{"formula": "BiSbP2S2", "sg": "P1", "xc": "vdW-DF-cx", "remark": "doubtful: it includes the strain energy of another functional's geometry", "formation energy referenced to the P1 phases of SbPS and BiPS [meV atom⁻¹]": 10.26}